Computed values

Crystal & Space group & Theory & CIELAB lightness L* & a* coordinate in CIELAB color space & b* value & C*$_{ab}$ \\
\hline
CdSnAsP & R3m & r2SCAN+rVV10 & 64 & 3 & -2 & 3 \\
Ni$_2$IrB & Cmcm & r²SCAN & 83 & 1 & 7 & 7 \\
Y3TiNi8 & R3m & r²SCAN & 83 & 2 & 6 & 6 \\
Ca$_2$NiGe$_2$ & C2/m & r²SCAN & 74 & -5 & 3 & 6 \\
La4ReBr5 & C2/m & r2SCAN+rVV10 & 60 & 1 & -6 & 6 \\
Cu3Ag2Au3 & Immm & r²SCAN & 86 & 2 & 12 & 12 \\
Ti$_4$WGa$_3$ & I4/mmm & r²SCAN & 78 & 2 & 0.00 & 2 \\
K$_4$NaU$_3$O$_{12}$ & Im$\bar{3}$m & r²SCAN & 44 & 0.00 & -4 & 4 \\
Ru$_2$B$_3$ & P6$_3$/mmc & r²SCAN & 69 & 3 & -6 & 6 \\
Nb$_4$CoSi & P4/mcc & r²SCAN & 81 & -1 & 2 & 3 \\
SrAgGa$_6$ & P4/mmm & r²SCAN & 82 & -2 & 0.00 & 2 \\
Mo2MnGaN & P4/mmm & r²SCAN & 79 & 0.00 & 2 & 2 \\
PdGaAl & I4mm & r²SCAN & 79 & 1 & 0.00 & 1 \\
Pd$_3$Cu$_2$Au$_8$ & P2/m & r²SCAN & 81 & 0.00 & 6 & 6 \\
Mg6AgZn2 & P-3m1 & r²SCAN & 94 & -1 & 1 & 2 \\
Ca$_2$YHfSb$_4$ & P2/m & r2SCAN+rVV10 & 67 & 4 & 13 & 13 \\
WMnIr$_6$ & P4/mmm & r²SCAN & 84 & -1 & -1 & 1 \\
LaCuAl & C2/m & r²SCAN & 79 & 0.00 & 2 & 2 \\
BaRu$_2$Si$_2$ & I4/mmm & r²SCAN & 69 & 1 & 2 & 3 \\
Pd$_4$Cu$_3$Zn$_2$ & P$\bar{3}$m1 & r²SCAN & 82 & 2 & 6 & 6 \\
YFe & R$\bar{3}$m & r2SCAN+rVV10 & 76 & -1 & -2 & 2 \\
Ca$_2$NiSn$_8$ & P4/mmm & r²SCAN & 90 & 0.00 & 4 & 4 \\
Sc$_3$IrGaAl$_2$Ge$_2$ & Amm2 & r²SCAN & 75 & 1 & 0.00 & 1 \\
ZrCuAl & Imma & r²SCAN & 78 & 1 & 9 & 10 \\
Cu3Au-type MnZn$_3$ & - & r²SCAN & 82 & 1 & 1 & 1 \\
Ti2TcGa & P4/mmm & r²SCAN & 80 & -2 & 1 & 2 \\
Pd$_2$Si (dipalladium silicide) & R$\bar{3}$m & r²SCAN & 78 & -5 & 10 & 11 \\
ordered CaMg$_{0.2}$Zn$_{0.8}$ & P4/mmm & r²SCAN & 80 & 0.00 & 0.00 & 1 \\
B2 Cu1 Zr2 & Cmmm & r²SCAN & 69 & 4 & -1 & 4 \\
LiPrGe & P-62m & r²SCAN & 78 & -2 & 3 & 4 \\
WRu$_6$Al$_5$ & Cmmm & r²SCAN & 72 & 0.00 & -8 & 8 \\
Sc3Ir3Ge2Si & P-62m & r²SCAN & 72 & 7 & 4 & 8 \\